bare CoSi2(111), ending in a Si-Co-Si trilayer, O atom (in C2H3O; bonded to C, and to Si of the surface) of reacted acetic acid (split into C2H3O (on Co and Si) and OH (on Si)), coverage 0.91 per nm² by RPBE ΔSCF on r2SCAN+rVV10 geometries (remark: its lab check passed, but had no case like this; other products may be lower) → O 1s binding energy (referenced to the Fermi level, calibrated to one measured line) 531.71 eV
loss of one H atom from adsorbed CH3N(CH3)CH2C(CH2)O to the Cu(111) surface, leaving CH3N(CH3)CHC(CH2)O* and H* by r2SCAN+rVV10//rev-vdW-DF2 (remark: the same calculation in rev-vdW-DF2 missed its lab check) → energy barrier for the surface reaction from the adsorbed initial state 1.07 eV
fluorinated α-Al2O3(0001), with 10.2 F per nm², ligand transfer F* + SiCl4 → Cl* + SiFCl3, which hands Cl to a top Al atom (originally bonded to 2 O and 2 F), 1.37 nm² cell by RPBE//r2SCAN+rVV10 (remark: not checked against measurements; the starting site has a lower form) → pre-reaction adsorption energy, negative for a bound state 0.46 eV, energy change of reaction, separated reactants to products after desorption -0.21 eV, final-state energy before desorption, relative to the separated reactants 0.12 eV, product desorption energy -0.33 eV
dissociation of adsorbed HCHO into adsorbed CH2 and an adsorbed O atom on Si-terminated IrSi(011) (axes b < a < c) by harmonic transition-state theory on optB88-vdW//rev-vdW-DF2 (remark: the same calculation in rev-vdW-DF2 missed its lab check on barriers) → base-10 logarithm of the forward reaction rate constant in s⁻¹ at 200 °C 1.7, base-10 logarithm of the forward reaction rate constant in s⁻¹ at 300 °C 3.8, base-10 logarithm of the forward reaction rate constant in s⁻¹ at 400 °C 5.2, log10 kb (s⁻¹ per site, unit coverages) at 300 °C 6.9, base-10 logarithm of the reactive sticking coefficient at 300 °C 0.0
W(CO)2(NO) → W(CO)2 + NO (gas phase) by PBE0-D3(BJ)//ωB97X-D3(BJ) (remark: not checked against measurements) → bond dissociation energy at 0 K 3.35 eV
ZrO2 (polar orthorhombic, Pca2_1) with La on 6.25% of cation sites and O-site vacancies of which 1.56% of O sites are compensating and 3.12% uncompensated, stress-free, Zr30La2O61 SQS supercell, one configuration by r2SCAN+rVV10 (remark: not checked against measurements) → a 5.286 Å, cell length b 5.086 Å, c lattice parameter 5.116 Å
non-crystalline Si3N4 with 4.3 surface NH2 and 4.3 surface NH per square nanometer, reaction [C5H7O2]* + Ru(dmpd)2 → dmpd* + [C5H7O2]Ru(dmpd) (Ru(dmpd)2 = bis(2,4-dimethylpentadienyl)ruthenium) at a full inhibitor layer of acetylacetone (enol) (bound by Hacac + NH2* → C5H7O2* + NH3; 3.4 per nm²), less one molecule per cell,, 1.16 nm² periodic slab, gas held at 10 Pa by transition-state theory on optB88-vdW//r2SCAN+rVV10 (remark: not checked against measurements; from a constrained structure, not a true saddle; its edge-sharing tetrahedra may be unusually reactive; one patch of a glass that a learned potential made; the final products' energy is unknown; the slab has a lower form; with estimated vibrations) → log10(r_net / s⁻¹) per site at 150 °C, competing reactions neglected -74.2, log10(r_net / s⁻¹) per site at 250 °C, competing reactions neglected -60.5, log10(r_net / s⁻¹) per site at 350 °C, competing reactions neglected -51.1
gas-phase dissociative ionization e⁻ + AlMe(SiMe3) → AlMe + SiMe3⁺ + 2 e⁻ by CCSD(T)//ωB97X-D3(BJ) (remark: not checked against measurements) → thermodynamic energy threshold E_thr at 0 K 7.64 eV